Compound & Space group & Case & Theory & Remark & Result \\
\hline
FeCo2Ni2Pt & Amm2 & 1 + 1 superlattice & PET-OMat-S (machine-learned potential) & - & shear modulus (Hill average) 88.07 GPa; Young's modulus (Hill average) 226.7 GPa; highest zone-centre vibration of the computed cell 267.8 cm⁻¹; Poisson's ratio (Hill average) 0.287; longitudinal speed of sound in a polycrystal 5.096 km/s; transverse speed of sound in a polycrystal 2.785 km/s \\
MoWCr2Ni2 & Imm2 & (1,1) superlattice & PET-OMat-S (machine-learned potential) & - & shear modulus (Hill average) 100.7 GPa; Young's modulus (Hill average) 265.2 GPa; highest zone-centre vibration of the computed cell 396.2 cm⁻¹; Poisson's ratio (Hill average) 0.317; longitudinal speed of sound in a polycrystal 5.846 km/s; transverse speed of sound in a polycrystal 3.025 km/s \\
LaYC4 & P4/mmm & 1 + 1 superlattice & PET-OMat-S (machine-learned potential) & - & shear modulus (Hill average) 30.43 GPa; Young's modulus (Hill average) 82.82 GPa; Poisson's ratio (Hill average) 0.361 \\
Hg3S2Se & Cc & - & PET-MAD-S 1.6 (machine-learned potential) & - & shear modulus (Hill average) 12.85 GPa; Young's modulus (Hill average) 35.57 GPa; Poisson's ratio (Hill average) 0.384; longitudinal speed of sound in a polycrystal 3.010 km/s; transverse speed of sound in a polycrystal 1.304 km/s; elastic Debye temperature 145.7 K \\
AgInS2 & R-3m & - & r2SCAN & - & shear modulus (Hill average) 20.21 GPa; Young's modulus (Hill average) 55.71 GPa; elastic constant C11 129.6 GPa; elastic constant C12 56.19 GPa; elastic constant C13 53.54 GPa; elastic constant C33 105.6 GPa \\
Ba2Au2GaSn & P21/c & (2,2) superlattice & PET-MAD-S 1.6 (machine-learned potential) & - & shear modulus (Hill average) 17.87 GPa; Young's modulus (Hill average) 46.32 GPa; Poisson's ratio (Hill average) 0.296; longitudinal speed of sound in a polycrystal 2.676 km/s; transverse speed of sound in a polycrystal 1.442 km/s; elastic Debye temperature 158.6 K \\
In4HgSeS2 & P2/m & - & PET-MAD-S 1.6 (machine-learned potential) & - & shear modulus (Hill average) 17.93 GPa; Young's modulus (Hill average) 47.63 GPa; highest zone-centre vibration of the computed cell 172.5 cm⁻¹; Poisson's ratio (Hill average) 0.328; longitudinal speed of sound in a polycrystal 3.203 km/s; transverse speed of sound in a polycrystal 1.619 km/s \\
BaPdRuSi2 & I-4m2 & - & PET-OMAD-S (machine-learned potential) & - & shear modulus (Hill average) 44.92 GPa; Young's modulus (Hill average) 110.5 GPa; elastic constant C11 170.3 GPa; elastic constant C12 60.40 GPa; elastic constant C13 52.05 GPa; elastic constant C33 55.75 GPa \\
Ba3STeSe & P2/c & 2 + 2 superlattice & PET-OMAD-S (machine-learned potential) & - & shear modulus (Hill average) 20.74 GPa; Young's modulus (Hill average) 52.47 GPa; Poisson's ratio (Hill average) 0.265; longitudinal speed of sound in a polycrystal 3.610 km/s; transverse speed of sound in a polycrystal 2.041 km/s; elastic Debye temperature 204.4 K \\
ZnCdC2N4 & R-3m & (1,1) superlattice & rVV10 & - & shear modulus (Hill average) 21.57 GPa; Young's modulus (Hill average) 60.36 GPa; elastic constant C11 109.7 GPa; elastic constant C12 72.68 GPa; elastic constant C13 76.71 GPa; elastic constant C33 308.5 GPa \\
Y2Ni2Cu2ZnCd & Pc & 2 + 2 superlattice & SevenNet-0 (machine-learned potential) & - & shear modulus (Hill average) 22.57 GPa; Young's modulus (Hill average) 61.59 GPa; Poisson's ratio (Hill average) 0.364; longitudinal speed of sound in a polycrystal 3.899 km/s; transverse speed of sound in a polycrystal 1.803 km/s; elastic Debye temperature 231.0 K \\
Co2Al2Ga & P-3m1 & - & SevenNet-l3i5 (machine-learned potential) & - & shear modulus (Hill average) 71.34 GPa; Young's modulus (Hill average) 185.3 GPa; elastic constant C11 239.1 GPa; elastic constant C12 111.6 GPa; elastic constant C13 96.79 GPa; elastic constant C33 295.1 GPa \\
FeReAu2Ga4 & Pmm2 & (1,1) superlattice & PET-OMat-S (machine-learned potential) & - & shear modulus (Hill average) 33.82 GPa; Young's modulus (Hill average) 93.23 GPa; highest zone-centre vibration of the computed cell 257.2 cm⁻¹; Poisson's ratio (Hill average) 0.378; longitudinal speed of sound in a polycrystal 3.817 km/s; transverse speed of sound in a polycrystal 1.690 km/s \\
Ta4WRu & P4/mmm & - & MACE-MPA-0 (machine-learned potential) & - & shear modulus (Hill average) 92.51 GPa; Young's modulus (Hill average) 250.5 GPa; elastic constant C11 426.4 GPa; elastic constant C12 226.3 GPa; elastic constant C13 212.1 GPa; elastic constant C33 420.3 GPa \\
CoIr2Si2 & P-3m1 & - & MACE-MPA-0 (machine-learned potential) & - & shear modulus (Hill average) 90.03 GPa; Young's modulus (Hill average) 236.3 GPa; elastic constant C11 324.0 GPa; elastic constant C12 156.5 GPa; elastic constant C13 138.9 GPa; elastic constant C33 377.8 GPa \\
FeCo4ZnGa2 & P4/mmm & - & r2SCAN & doubtful & shear modulus (Hill average) 81.57 GPa; Young's modulus (Hill average) 210.6 GPa; elastic constant C11 319.4 GPa; elastic constant C12 47.25 GPa; elastic constant C13 142.7 GPa; elastic constant C33 207.2 GPa \\